{"compound": "Mg_In near the a-HfO2/a-In3GaZn2O8 interface", "system": "1.1 Å into the amorphous In3GaZn2O8 from interface 2, at a site bonded to 6 O", "method": "HSE06 hybrid DFT", "remark": "one site in one model; the glass itself may hold the carrier; involves a charge at which the stack's own anions bond to each other; not converged with the cell's size; this method missed its lab check", "(+1/-1) charge transition level above the a-In3GaZn2O8 VBM [eV]": 1.39, "separation between the amorphous In3GaZn2O8 conduction-band edge and the +1/-1 trap level, EC − Et [eV]": 0.88, "(+1/-1) charge transition level above the a-HfO2 VBM [eV]": 1.39, "separation between the amorphous HfO2 conduction-band edge and the +1/-1 trap level, EC − Et [eV]": 4.16}